Calculated properties

Crystal; Case; Method; Remark; Quadrupole coupling C_Q of ¹⁷O [MHz]
amorphous InGaZnO4 (cooled at 270 K/ps); "O atom (bonded to 1 In, 1 Ga and 2 Zn; 3.61 Å from the defect) at an O vacancy holding two H (charge +2; as one H on metal and a hydroxyl; the missing O was bonded to 1 In, 1 Ga and 2 Zn; nearest metals Ga at 1.8 Å, In at 2.1 Å, Zn at 2.4 Å, Zn at 2.5 Å and In at 3.5 Å)"; HSE06 on r2SCAN geometries; "such values missed their lab check; a learned potential made the glass"; 2.75